According to DFT (r2SCAN), AlNaSe₂(110) (I4̄2d) (11.7 Å thick film) has a calculated bandgap energy of 3.23 eV.
According to vdW-DF-cx, Ir₂NiSc₃(101) (P4/mmm) (12.0 Å thick film) has a WF of 2.69 eV.
According to hybrid DFT (HSE06), CuTiZr₂ (P4/mmm) has a calculated bandgap energy of 0.00 eV.
According to r2SCAN+D3(BJ), an As substitutional on S in Pt₂SSeTe₂ (P3̄m1) (1-in-6 replacement) has a ΔE_sub of -0.39 eV.